Compound  Case  Functional  Remark  Thermodynamic threshold (T = 0 K) [eV]
AlH + F⁺ + 2e⁻ channel in the electron ionization of gas-phase AlHF  -  r2SCAN-D4//ωB97X-D3(BJ)  not checked against measurements  23.08
the gas-phase dissociative ionization e⁻ + C6H5Cl → C6H4Cl⁺ (SMILES Clc1[c]cccc1) + H + 2 e⁻  parent molecule: chlorobenzene  PBE0-D3(BJ)//ωB97X-D3(BJ)  -  13.42
gas-phase dissociative ionization e⁻ + SiF(NMe2)2 → SiF(NMe2) + NMe2⁺ + 2 e⁻  -  PBE0-D3(BJ)//ωB97X-D3(BJ)  not checked against measurements; a ground state's spin is unsure; the ion is taken intact, though it has a lower isomer  10.62
gas-phase dissociative electron attachment e⁻ + Si(NMe2)2(NEtMe) → Si(NMe2)2 + NEtMe⁻  -  r2SCAN-D4//ωB97X-D3(BJ)  not checked against measurements  1.50
the gas-phase dissociative ionization e⁻ + TeOCl → TeO + Cl⁺ + 2 e⁻  -  r2SCAN-D4//ωB97X-D3(BJ)  not checked against measurements  15.65
gas-phase dissociative electron attachment e⁻ + SiMeI2 → SiI2⁻ + CH3  -  PBE0-D3(BJ)//ωB97X-D3(BJ)  not checked against measurements  0.37
gas-phase dissociative ionization e⁻ + TaCl(OEt) → Ta(OEt) + Cl⁺ + 2 e⁻  -  B2GP-PLYP-D3(BJ)//ωB97X-D3(BJ)  not checked against measurements; a ground state's spin is unsure; spin-contaminated  18.37
the gas-phase ion-pair formation e⁻ + GeH2(SiH3) → GeH(SiH3)⁺ (rearranged) + H⁻ + e⁻  -  B2GP-PLYP-D3(BJ)//ωB97X-D3(BJ)  not checked against measurements  9.96
gas-phase dissociative ionization e⁻ + Ru(EtCp)(CO) → Ru(CO) + EtCp⁺ + 2 e⁻  -  PBE0-D3(BJ)//ωB97X-D3(BJ)  not checked against measurements; a ground state's spin is unsure  11.31
gas-phase dissociative electron attachment e⁻ + SbH2(NMe2) → SbH2⁻ + NMe2  -  PBE0-D3(BJ)//ωB97X-D3(BJ)  not checked against measurements  0.63
dissociative electron attachment to gas-phase C2HCl3 giving CHClCCl⁻ (a weakly bound complex of fragments) + Cl  parent molecule: trichloroethylene  B2GP-PLYP-D3(BJ)//ωB97X-D3(BJ)  not checked against measurements  0.76
F-atom loss on electron ionization of gaseous GeF(NH2)3 (products: Ge(NH2)3⁺ + F + 2 e⁻)  -  ωB97M-V//ωB97X-D3(BJ)  not checked against measurements  11.63
the gas-phase dissociative electron attachment e⁻ + ZrF2(NMe2) → ZrF(NMe2)⁻ + F  -  CCSD(T)//ωB97X-D3(BJ)  not checked against measurements  6.22
gas-phase dissociative electron attachment e⁻ + Ga(C5Me5) → Ga⁻ + C5Me5  -  r2SCAN-D4//ωB97X-D3(BJ)  not checked against measurements; an atom's spin-orbit lowering may be too small  2.86
I-atom loss on electron ionization of gaseous AsHI (products: AsH⁺ + I + 2 e⁻)  -  ωB97M-V//ωB97X-D3(BJ)  not checked against measurements  11.41
dissociative (e,2e) ionization of gas-phase Mo(C6H6) to C6H6⁺ and neutral Mo  -  PBE0-D3(BJ)//ωB97X-D3(BJ)  not checked against measurements  10.00
dissociative attachment process e + AlCl2Br → Cl + AlClBr⁻ in the gas phase  -  r2SCAN-D4//ωB97X-D3(BJ)  not checked against measurements  2.66
B(OH2) + Cl⁻ channel of DEA to gaseous BCl(OH2)  -  r2SCAN-D4//ωB97X-D3(BJ)  not checked against measurements  1.43
H-atom loss on electron ionization of gaseous OsH2 (products: OsH⁺ + H + 2 e⁻)  -  PBE0-D3(BJ)//ωB97X-D3(BJ)  not checked against measurements  10.97
gas-phase dissociative ionization e⁻ + CoCl(tmeda) → CoCl⁺ + tmeda + 2 e⁻  tmeda: tetramethylethylenediamine  PBE0-D3(BJ)//ωB97X-D3(BJ)  not checked against measurements  10.73
dipolar dissociation (DD) channel e⁻ + SnCl2(C2H4) → Cl⁻ + [SnCl(C2H4)]⁺ + e⁻ (gas phase)  -  B2GP-PLYP-D3(BJ)//ωB97X-D3(BJ)  not checked against measurements  6.94
gas-phase dissociative ionization e⁻ + ZnMe(SiH3) → ZnMe⁺ + SiH3 + 2 e⁻  -  PBE0-D3(BJ)//ωB97X-D3(BJ)  not checked against measurements  10.19
gas-phase dissociative ionization e⁻ + Cu(nacnac)(NH3) → Cu(nacnac) + NH3⁺ + 2 e⁻  nacnac: N,N'-dimethyl-2,4-pentanediiminato  B2GP-PLYP-D3(BJ)//ωB97X-D3(BJ)  not checked against measurements  10.77
gas-phase ion-pair formation e⁻ + Zr(SMe)4 → Zr(SMe)3⁺ (rearranged) + SMe⁻ + e⁻  -  PBE0-D3(BJ)//ωB97X-D3(BJ)  not checked against measurements  8.16
process e⁻ + Bi(OH)2 → Bi(OH)⁻ + OH (DEA, gas phase)  -  r2SCAN-D4//ωB97X-D3(BJ)  not checked against measurements  1.58
gas-phase dissociative ionization e⁻ + LaH(OMe)2 → LaH(OMe) + OCH3⁺ (rearranged) + 2 e⁻  -  PBE0-D3(BJ)//ωB97X-D3(BJ)  not checked against measurements  11.91
gas-phase dissociative ionization e⁻ + Si(NMe2)3(OEt) → Si(NMe2)2(OEt) + NMe2⁺ + 2 e⁻  -  PBE0-D3(BJ)//ωB97X-D3(BJ)  not checked against measurements; a ground state's spin is unsure; the ion is taken intact, though it has a lower isomer  12.74
gas-phase dissociative ionization e⁻ + SiF3(dmae) → SiF2(dmae) + F⁺ + 2 e⁻  dmae: 2-dimethylaminoethoxo  PBE0-D3(BJ)//ωB97X-D3(BJ)  not checked against measurements  23.99
the gas-phase ion-pair formation e⁻ + TeMe(vinyl) → TeMe⁻ + C2H3⁺ + e⁻  -  r2SCAN-D4//ωB97X-D3(BJ)  not checked against measurements  9.62
gas-phase dissociative ionization e⁻ + HfF(NMe2)3 → Hf(NMe2)3⁺ + F + 2 e⁻  -  B2GP-PLYP-D3(BJ)//ωB97X-D3(BJ)  not checked against measurements  12.27
the gas-phase dissociative electron attachment e⁻ + PH2Br → PH2⁻ + Br  -  CCSD(T)//ωB97X-D3(BJ)  not checked against measurements  1.44
the gas-phase ion-pair formation e⁻ + Et2S2 → CH3CH2SSCH2CH2⁺ (rearranged) + H⁻ + e⁻  parent molecule: diethyl disulfide  PBE0-D3(BJ)//ωB97X-D3(BJ)  not checked against measurements  9.77